DFT results

- Rh(CH2CHCH2)(CO) adsorbed on Si-terminated MnP-type RhSi(011) (axes b < a < c): rev-vdW-DF2 shortest bond from adsorbate Rh to surface Si 2.32 Å, shortest bond from adsorbate Rh to surface Rh 2.77 Å, shortest bond from adsorbate C to surface Si 1.95 Å, longest Rh-C bond length within the adsorbate 2.30 Å, longest C-C bond length within the adsorbate 1.49 Å, C-O bond length within the adsorbate 1.16 Å